DFT results

| compound | space group | system | functional | remark | result |
|---|---|---|---|---|---|
| KHBr2 | No. 166 | - | AM05 | without LO-TO splitting | top optical phonon 973 cm⁻¹ |
| ordered GaInTe2.5Se0.5 | No. 1 | - | r2SCAN | - | mean electron mass 0.14 electron masses |
| Pd2Pt6In | No. 44 | - | PET-MAD-S 1.6 (machine-learned potential) | - | volume 16 Å³ per atom |
| Cs2TaOBr5 | I4mm | - | rSCAN | - | hole mass (harmonic mean over directions) 1.432 m_e |
| CrPt5 | Pm | - | HSE06 | - | density of states within about 0.4 eV of the Fermi level 0.604 states/eV per atom; largest spin moment on one atom 3.470 μB |
| Ti2VSnSe8 | No. 156 | cell parameters taken from W2VSnSe8 | PBEsol+DMFT | - | largest lasting moment of a d shell in the paramagnet 0.928 μB; largest instantaneous moment of a d shell 2.034 μB; mass enhancement of the quasiparticles 1.738 |
| D022 titanium trialuminide | - | - | r2SCAN | without LO-TO splitting | top optical phonon 362 cm⁻¹ |
| MgSn2P2 | R-3m | - | PBEsol | - | theoretical band gap 0.0 eV |
| ordered Cd0.6Zn0.4Te | No. 160 | - | WC | - | energy of formation -0.3 eV per atom |
| HfVSi | No. 129 | - | LDA | - | volume 15 Å³ per atom |
| Mn3PtN | No. 115 | - | MACE-MPA-0 (machine-learned potential) | doubtful | energy of formation -0.4 eV per atom |
| Mn2Ga3 | No. 164 | ferromagnetic order | PBEsol | - | lattice constant a 4.108 Å; lattice constant c 4.938 Å; density 7.343 g/cm³; mean distance to the nearest neighbour 2.439 Å |
| Ca2CO4 | No. 62 | - | mBEEF | - | theoretical band gap 4.5 eV |
| Rh7Au2 | No. 162 | - | PBEsol | - | energy of formation 0.1 eV per atom |
| In3NAs2 | No. 156 | at p = 3 GPa | PBEsol | - | volume 23 Å³ per atom |
| ordered Cd0.6Hg0.4S0.2Se0.8 | No. 160 | - | Stillinger-Weber (force field) | - | shear modulus (Hill average) 26.97 GPa; Young's modulus (Hill average) 69.42 GPa; elastic constant C11 93.44 GPa; elastic constant C12 35.87 GPa; elastic constant C13 33.25 GPa; elastic constant C33 96.72 GPa |
| C6HF2N3O6 | No. 5 | at p = 1.5 GPa | DD-RSH-CAM | - | theoretical band gap 6.1 eV |
| YZrTiNi9 | No. 160 | under biaxial strain of +1% in the (0001) plane | r2SCAN | - | volume 13 Å³ per atom |
| MnFe2PtNi2 | No. 12 | - | PET-OMat-S (machine-learned potential) | - | bulk modulus 116 GPa |
| Cd3SSe2 | P3m1 | +3.6% uniaxial strain along [0001], other dimensions held | r2SCAN | - | mean distance to the nearest neighbour 2.634 Å; shortest distance from Se to its first shell of neighbours 2.668 Å; longest distance from Se to its first shell of neighbours 2.712 Å |
| perovskite lanthanum lutetium oxide | - | under biaxial strain of -1.2% in the (100) plane | SevenNet-0 (machine-learned potential) | - | energy relative to the unstrained cell 3.001 meV/atom; mean in-plane stress, positive in tension -2.738 GPa |
| C32H30O8S2 | P-1 | - | rev-vdW-DF2 | doubtful: the k-points may have missed a band edge, or a crossing of bands | mean electron mass 4.18 electron masses |
| Cu2NiSnO4 | No. 10 | magnetic configuration: parallel | HSEsol | - | largest spin moment on one atom 1.693 μB |
| La2BiTe | No. 67 | - | PBEsol | - | volume 34 Å³ per atom |